First-principles data

| Compound | Space group | Theory | Remark | Result |
|---|---|---|---|---|
| Ta₂Pt₂GeSi | Pmc2₁ | DFT (LDA) | - | density of states within about 0.4 eV of the Fermi level 0.527 states/eV per atom |
| Mn₇Ga | I4/mmm | BLYP | doubtful: it includes the strain energy of another functional's geometry | formation energy 0.12 eV per atom |
| RbZn2Br5 | C2 | DFT-PBEsol | - | electron effective mass 0.34 electron masses |
| MnCoB₂ | Pmc2₁ | PBEsol+SOC | doubtful: the average over energy may be far from the value at the Fermi level itself, and can even change the other way | density of states within about 0.2 eV of the Fermi level 0.636 states/eV per atom |